compound; space group; case; functional; remark; result
KBaSb; F-43m; -; r2SCAN; -; formation energy per atom -0.98 eV atom⁻¹
dhcp Pd; -; +1.6% strain along [11-20], no Poisson relaxation; r2SCAN; without LO-TO splitting; maximum zone-center phonon frequency (no LO-TO splitting) 213 1/cm
orthorhombic ordered Al0.6Ga0.4P0.2As0.8; No. 44; under 1 GPa pressure; HSE06; -; calculated min. direct gap 2.086 eV
orthorhombic intermetallic Pd6Cu2AuZn3; No. 65; -; PBEsol; -; volume 13.9 Å³ per atom
Pt3Ni2Cd; P4/mmm; -; PET-OMat-S (machine-learned potential); -; "Voigt–Reuss–Hill shear modulus 56.93 GPa; Hill-averaged Young's modulus 154.8 GPa; C11 261.3 GPa; C12 127.7 GPa; C13 165.5 GPa; C33 216.6 GPa"
La4Te3SeS3; C2; -; PBEsol; -; electron effective mass m* 0.48 m_0
Sc3Ag2Zn; P4/mmm; on the lattice of Sc3Cu2Zn; PBEsol; -; mean density of states in a window of roughly ±0.2 eV centred on E_F 0.817 states/eV per atom
orthorhombic GaAl2Sb3 (gallium aluminum antimonide); No. 71; -; WC; doubtful: it includes the strain energy of another functional's geometry; formation energy per atom 0.01 eV atom⁻¹